We ran harmonic transition-state theory on RPBE//rev-vdW-DF2 on the reaction IrCp(CO)* → Ir(Cp)* + CO* on Ir(111) and found that its log10 of the forward rate constant in s⁻¹ (200 °C) is 12.2, its log10 of the forward rate constant in s⁻¹ (300 °C) is 12.3, its log10 of the forward rate constant in s⁻¹ (400 °C) is 12.3 and its log10 of the backward rate constant in s⁻¹ (300 °C, per site at unit coverages) is 6.7. When the CH3CHC(O)CHCHCCH + O → CH2CHC(O)CHCHCCH + OH reaction with all species adsorbed on Mo(110) is calculated with harmonic transition-state theory on RPBE//rev-vdW-DF2, the log10 of the forward rate constant in s⁻¹ (200 °C, per site at unit coverages) is -2.7, the log10 of the forward rate constant in s⁻¹ (300 °C, per site at unit coverages) is -0.1, the log10 of the forward rate constant in s⁻¹ (400 °C, per site at unit coverages) is 1.8 and the log10 of the backward rate constant in s⁻¹ (300 °C, per site at unit coverages) is 6.4. We ran harmonic transition-state theory on RPBE//rev-vdW-DF2 on the reaction Ru(EtCp)(dmpd)* → Ru(EtCp)* + dmpd* on Ru(0001) precovered with 10.1 H per nm² (1.59 nm² cell, dmpd: 2,4-dimethylpentadienyl) (remark: the search may have missed a lower arrangement of the layer; only an estimate, as no saddle converged; may be too fast, as any rise to the separated fragments isn't counted; further bonds break past the saddle; the reactant is unbound in this method, so this means little) and found that its log10 of the forward rate constant in s⁻¹ (200 °C) is 0.8, its log10 of the forward rate constant in s⁻¹ (300 °C) is 2.9 and its log10 of the forward rate constant in s⁻¹ (400 °C) is 4.5. When the elementary step CH3NHC* + * → CH3NC* + H* on Rh(111) is calculated with harmonic transition-state theory on rev-vdW-DF2 (remark: this method missed its lab check on barriers), the log10 of the forward rate constant in s⁻¹ (200 °C) is 0.8, the log10 of the forward rate constant in s⁻¹ (300 °C) is 2.9, the log10 of the forward rate constant in s⁻¹ (400 °C) is 4.4 and the log10 of the backward rate constant in s⁻¹ (300 °C, per site at unit coverages) is 3.7. We ran harmonic transition-state theory on RPBE//rev-vdW-DF2 on the reaction CH3N(CH3)CHO* + O* → CH3N(CH3)CO* + OH* on Cu(111) and found that its log10 of the forward rate constant in s⁻¹ (200 °C, per site at unit coverages) is 5.0, its log10 of the forward rate constant in s⁻¹ (300 °C, per site at unit coverages) is 6.3, its log10 of the forward rate constant in s⁻¹ (400 °C, per site at unit coverages) is 7.3 and its log10 of the backward rate constant in s⁻¹ (300 °C, per site at unit coverages) is 5.4. We ran harmonic transition-state theory on optB88-vdW//rev-vdW-DF2 on the reaction Ti(N(CH3)2)2Cl* + AlH(CH3)2Cl* → Ti(N(CH3)2)2(CH3)Cl* + AlH(CH3)Cl* on Al-terminated γ-TiAl(110) (remark: the same calculation in rev-vdW-DF2 missed its lab check on barriers; a bond is so stretched that an adsorbate may be little more than its pieces; a lower path, on which other bonds change too, may exist; the barrier may be far too high, as the path may not begin at the reactant's lowest pose) and found that its log10 of the forward rate constant in s⁻¹ (200 °C, per site at unit coverages) is -2.6, its log10 of the forward rate constant in s⁻¹ (300 °C, per site at unit coverages) is 0.0 and its log10 of the forward rate constant in s⁻¹ (400 °C, per site at unit coverages) is 1.8. We ran harmonic transition-state theory on optB88-vdW//rev-vdW-DF2 on the decomposition of chemisorbed or physisorbed AlCl4 to surface-bound AlCl3 and Cl on Al/Co-terminated CoAl(110) (remark: the same calculation in rev-vdW-DF2 missed its lab check on barriers; a bond is so stretched that an adsorbate may be little more than its pieces; the barrier may be too low, as DFT didn't follow the whole path) and found that its log10 of the forward rate constant in s⁻¹ (200 °C) is 8.8, its log10 of the forward rate constant in s⁻¹ (300 °C) is 9.5 and its log10 of the forward rate constant in s⁻¹ (400 °C) is 9.9. We ran harmonic transition-state theory on RPBE//rev-vdW-DF2 on CCCCC* → CCC* + C2* on Si-terminated tetragonal MoSi2(112) (remark: the surface itself rearranges) and found that its log10 of the forward rate constant in s⁻¹ (200 °C) is -6.5, its log10 of the forward rate constant in s⁻¹ (300 °C) is -2.9, its log10 of the forward rate constant in s⁻¹ (400 °C) is -0.5 and its log10 of the backward rate constant in s⁻¹ (300 °C, per site at unit coverages) is 0.7. We ran harmonic transition-state theory on r²SCAN+rVV10//rev-vdW-DF2 on the reaction CH3F* → CH3* + F* on Ru/Si-terminated CsCl-type RuSi(110) (remark: the same calculation in rev-vdW-DF2 missed its lab check on barriers) and found that its log10 of the forward rate constant in s⁻¹ (200 °C) is 1.0, its log10 of the forward rate constant in s⁻¹ (300 °C) is 3.1, its log10 of the forward rate constant in s⁻¹ (400 °C) is 4.6, its log10 of the backward rate constant in s⁻¹ (300 °C, per site at unit coverages) is -5.8 and its log10 of the reaction probability per collision from the gas (300 °C) is -8.7. When the reaction cyclo[CH(SiCl)CHCHCHCH]* → (Cp)* + SiCl* on Ni/Si-terminated NiSi(010) (axes b < a < c) is calculated with harmonic transition-state theory on RPBE//rev-vdW-DF2, the log10 of the forward rate constant in s⁻¹ (200 °C) is 7.7, the log10 of the forward rate constant in s⁻¹ (300 °C) is 8.8, the log10 of the forward rate constant in s⁻¹ (400 °C) is 9.5 and the log10 of the backward rate constant in s⁻¹ (300 °C, per site at unit coverages) is 4.7. We ran harmonic transition-state theory on optB88-vdW//rev-vdW-DF2 on the reaction W(N(CH3)2)* + H* → W* + HN(CH3)2* on W(110) (remark: the same calculation in rev-vdW-DF2 missed its lab check on barriers; the saddle is only one stage's, and another may be higher; DFT didn't follow the whole path) and found that its log10 of the forward rate constant in s⁻¹ (200 °C, per site at unit coverages) is -0.5, its log10 of the forward rate constant in s⁻¹ (300 °C, per site at unit coverages) is 2.0, its log10 of the forward rate constant in s⁻¹ (400 °C, per site at unit coverages) is 3.7 and its log10 of the backward rate constant in s⁻¹ (300 °C, per site at unit coverages) is 8.1. We ran harmonic transition-state theory on RPBE//rev-vdW-DF2 on surface dissociation of adsorbed H2 to 2 adsorbed H atoms on the silicon-terminated (111) facet of CoSi2 (remark: the saddle is mainly another motion than the bond's breaking) and found that its log10 of the forward rate constant in s⁻¹ (200 °C) is 4.0, its log10 of the forward rate constant in s⁻¹ (300 °C) is 5.1, its log10 of the forward rate constant in s⁻¹ (400 °C) is 6.0, its log10 of the backward rate constant in s⁻¹ (300 °C, per site at unit coverages) is 3.9 and its log10 of the reaction probability per collision from the gas (300 °C) is -6.6. When the elementary step Ni(CH3)Cl* + H* → NiCl* + CH4* on Al/Ni-terminated NiAl(110) is calculated with harmonic transition-state theory on optB88-vdW//rev-vdW-DF2 (remark: the same calculation in rev-vdW-DF2 missed its lab check on barriers; the saddle is only one stage's, and another may be higher; DFT didn't follow the whole path), the log10 of the forward rate constant in s⁻¹ (200 °C, per site at unit coverages) is 8.3, the log10 of the forward rate constant in s⁻¹ (300 °C, per site at unit coverages) is 9.1, the log10 of the forward rate constant in s⁻¹ (400 °C, per site at unit coverages) is 9.7 and the log10 of the backward rate constant in s⁻¹ (300 °C, per site at unit coverages) is 5.0. When the surface reaction SiH3CH3(a) → CH3(a) + SiH3(a) on (Sc,Si)-terminated ScSi(010) in the c < a < b axis convention is calculated with harmonic transition-state theory on optB88-vdW//rev-vdW-DF2 (remark: the same calculation in rev-vdW-DF2 missed its lab check on barriers), the log10 of the forward rate constant in s⁻¹ (200 °C) is 7.8, the log10 of the forward rate constant in s⁻¹ (300 °C) is 8.7, the log10 of the forward rate constant in s⁻¹ (400 °C) is 9.4 and the log10 of the reaction probability per collision from the gas (300 °C) is 0.0. When the formation of MoF6* and NH* from Mo(NH)F6* on the Mo/N-terminated (001) facet of β-phase Mo2N is calculated with harmonic transition-state theory on r²SCAN+rVV10//rev-vdW-DF2 (remark: the same calculation in rev-vdW-DF2 missed its lab check on barriers; may include the slab's own magnetism), the log10 of the forward rate constant in s⁻¹ (200 °C) is 6.1, the log10 of the forward rate constant in s⁻¹ (300 °C) is 7.1, the log10 of the forward rate constant in s⁻¹ (400 °C) is 7.8 and the log10 of the backward rate constant in s⁻¹ (300 °C, per site at unit coverages) is -3.9. We ran harmonic transition-state theory on rev-vdW-DF2 on the reaction RhH* → Rh* + H* on Al/Rh-terminated RhAl(110) (remark: this method missed its lab check on barriers) and found that its log10 of the forward rate constant in s⁻¹ (200 °C) is 11.6, its log10 of the forward rate constant in s⁻¹ (300 °C) is 11.9, its log10 of the forward rate constant in s⁻¹ (400 °C) is 12.1 and its log10 of the backward rate constant in s⁻¹ (300 °C, per site at unit coverages) is 11.9.